First-principles data

## KIBr2 in R-3m, Se substituting for Br, 1 in 14
r²SCAN results
lattice constant a: 5.200 Å
lattice constant c: 24.79 Å
mean distance from the doped site to its nearest neighbour: 2.487 Å
change in volume per atom: -0.669 %